Computed values

Crystal & Space group & Method & Result \\
\hline
YHf$_3$Zr$_2$N$_6$ & C2/m, No. 12 & r²SCAN & d$_{NN}$(Hf–N) 2.21 angstrom; d$_{NN}$(Zr–N) 2.32 angstrom; d$_{NN}$(Y–N) 2.37 angstrom \\
Ca$_2$MnCl$_6$ & Pnnm, No. 58 & r2SCAN+U+rVV10 & d$_{NN}$(Mn–Cl) 2.54 angstrom; d$_{NN}$(Ca–Cl) 2.71 angstrom \\
Ba4PdAu & P4/mmm & r²SCAN & d$_{NN}$(Ba–Pd) 3.38 angstrom; d$_{NN}$(Ba–Au) 3.42 angstrom \\
C12H14O6 & P21/c & r2SCAN+rVV10 & d$_{NN}$(H–O) 1.01 angstrom; d$_{NN}$(C–H) 1.08 angstrom; d$_{NN}$(C–O) 1.24 angstrom; smallest carbon–carbon separation d$_{min}$ 1.39 angstrom \\